DFT results

According to SOGGA11, the point defect Cl_Se in MgCd₃SeTe₃ (Amm2) (1 in 4) has a calculated widest DOS gap near the Fermi level EF of 1.853 eV and a calculated energy separation between the highest filled and lowest empty states of 0.000 eV.
According to PBEsol, a slab model of the (112̄0) surface of Sr₂LaTe₃ (about 9 Å thick ({110} on the underlying cubic axes), with Ba for the outermost Sr) has a workfunction of 2.72 eV.
According to HSE06, SnGeTe₃ (P3̄1m) (remark: doubtful: it includes the strain energy of another functional's geometry) has an enthalpy of formation of -0.15 eV/atom.
At the r2SCAN level, Mn₂Fe₂Ni₃ (R3m) shows a lattice parameter along the a axis of 2.606 Å and a lattice parameter c of 42.86 Å.
According to PBEsol, the iridium monoboride(1 0 0) surface (P4/nmm) (8.5 Å film) has a workfunction of 5.23 eV.
According to optB88-vdW, a neutral Ba vacancy (next to 3 Ge and 1 Si) in Ba4SiGe (R-3m) (24-atom cell, from the pure elements) (remark: doubtful: it includes the strain energy of another functional's geometry) has a ΔEf of 1.87 eV.
At the r2SCAN level, the point defect N_O (site 2 of 2) in NaBaTa₂O₆ (C2/m) (1 in 18) shows a substitution energy E_sub of 2.70 eV.
According to N12, Au4In3Sb (Pmm2) (remark: doubtful: it includes the strain energy of another functional's geometry) has an enthalpy of formation of -0.12 eV/atom.